Within PBEsol, the F–vacancy pair moving on the O sublattice in wurtzite zinc(II) oxide (space group P6₃mc, hexagonal) (path: the lowest for long-range travel within one plane, charge +1) (remark: not checked against measurements) is found to have a migration barrier of 2.06 eV.
the short-circuited Hf/wz-AlN/Hf heterostructure with all layers (0001)-oriented (8 cation planes thick, hcp Hf strained to fit the film, single domain) was studied in self-consistent HSE06 on r2SCAN+rVV10 geometries (remark: the same calculation in HSE06 missed its lab check; an interface reacted; a hybrid is unreliable in the metal), where its electron injection barrier at the electrode from which the polarization points away equals 2.69 eV, its EC − EF at the interface that the polarisation points towards equals 3.04 eV, its hole barrier height for polarization directed away from the interface equals 3.00 eV and its φBp at the interface where P points from the film into the electrode equals 2.64 eV.
Within HSE06, V_O in a-In-Ga-O (In:Ga = 1:5) (EF at CBM, ½O₂ as reference state, 180-atom structure no. 3) (remark: a learned potential made the glass; not checked against measurements; corrected for the glass's own relaxation) is found to have an E_f + Em (lowest formation energy, long-range migration barrier), q = +2 of 4.42 eV.
Within RPBE-D3//r2SCAN+rVV10, acetylacetone (enol) adsorbed on a free monolayer of MoS2, with one top S in 16 missing (molecular adsorption, coverage 0.72 nm⁻²) (remark: not checked against measurements) is found to have an E_slab+ads − E_slab − E_ads,free of -0.56 eV.